{"compound": "Pt3Sn2S2Se8", "space_group": "No. 156", "system": "Te_S (next to 3 Pt), 1-in-6 replacement", "method": "HSE12", "mean density of states in a window of roughly ±0.4 eV centred on EF [states/eV per atom]": 0.051}
{"compound": "ordered Ba1.5Ca0.5Mg", "space_group": "No. 123", "system": "neutral Vac_Mg, pure-element reservoirs, 24-atom supercell", "method": "HSE06", "remark": "doubtful: it includes the strain energy of another functional's geometry", "defect formation enthalpy ΔHf [eV]": 0.6}
{"compound": "NiLa2", "space_group": "No. 12", "method": "PET-OMat-S (machine-learned potential)", "B0 [GPa]": 29}
{"compound": "Al2MnMo3C2", "space_group": "No. 156", "system": "(11-20) face, thickness t = 5.9 Å", "method": "PBEsol", "WF [eV]": 4.1}